Crystal, System, Functional, Remark, Result
amorphous HfO2 film surface with an areal OH density of 6.7/nm², "reaction C6H9* + H2O → BuCCH + OH* at a full inhibitor layer of 1-hexyne (bound by BuCCH + OH* → C6H9* + H2O; 5.0 per nm²), 1.19 nm² cell", r2SCAN+rVV10, this method missed its lab check on layers' densities and losses; one patch of a glass that a learned potential made; other bonds change too; the reference surface relaxed to a lower form, "activation barrier from the adsorbed state 0.70 eV; apparent barrier (transition state vs. separated reactants) -0.22 eV; reaction energy before product desorption, relative to the separated reactants -1.10 eV; ΔE_rxn (separated reactants → separated products) -0.73 eV; desorption energy of the gaseous by-product 0.37 eV"
bare TiN(100) slab, "TiBr4 adsorbed, 1.16 nm² cell, gas at 10 Pa", transition-state theory on optB88-vdW//r2SCAN+rVV10, not checked against measurements, "log10 θ_mol,eq (fractional, non-reactive) at 250 °C 0.0"